Simulation summary

At the r²SCAN level, tetragonal BaAu₃Ge in I4mm shows a computed band gap of 0.00 eV. In experiments on unstrained S (Fddd), the band gap is 2.65 eV (298 K). According to HSE06+D3(BJ), S in Pnnm (+2.4% biaxial strain in the (010) plane, other dimensions held) has a computed band gap of 3.27 eV. At the r²SCAN level, In2Cu3SnSb3 in Cm (-3% uniaxial strain along [010]) shows a computed band gap of 0.00 eV. According to HSE06+D3(BJ), cubic GeF₄ in I4̄3m (at 2 GPa) has a computed band gap of 7.88 eV. At the LDA level, VS in Pnma (-1.6% biaxial strain in the (010) plane) shows a computed band gap of 0.00 eV. According to LDA, monoclinic Mn₃AsCl₂Br in Pm (-1.5% biaxial strain in the (010) plane, other dimensions held) has a computed band gap of 0.00 eV. According to MS2, tetragonal Ba₂Sc₂O₅ in P4/mmm (at 6 GPa) has a computed band gap of 1.72 eV. At the HSE06+D3(BJ) level, monoclinic C₅H₆O₂ in P2₁/c (at 3 GPa) shows a computed band gap of 3.88 eV. According to HSE06, rhombohedral H₄SnNCl₃ in R3 (on the lattice of H4SnNBr3) has a computed band gap of 4.12 eV. According to mBEEF, monoclinic Ta₂MoGe₂Si₄ in C2 (at 3 GPa) has a computed band gap of 0.00 eV. In the lab, unstrained ZnO (wurtzite, P63mc) shows a band gap of 3.2 eV. At the r²SCAN level, rocksalt ZnO in Fm3̄m (-1.5% uniaxial strain along [001]) shows a computed band gap of 1.52 eV. At the PBEsol+D3(BJ) level, orthorhombic CsMg₃ZnPAs₂ in Pmm2 shows a computed band gap of 1.05 eV. According to HISS, monoclinic Fe₂Cr₃O₁₂ in P2₁/c (remark: not the ground state) has a computed band gap of 3.46 eV. According to r²SCAN, rhombohedral Ti₃PtS₈ in R3̄m (+4.5% biaxial strain in the (0001) plane) has a computed band gap of 0.51 eV. According to r2SCAN+rVV10, In2Ga3Al3As8 in P3m1 has a computed band gap of 0.75 eV. At the mBEEF level, tetragonal Nb₂MnRu₃ in P4/mmm (remark: not the ground state) shows a computed band gap of 0.00 eV.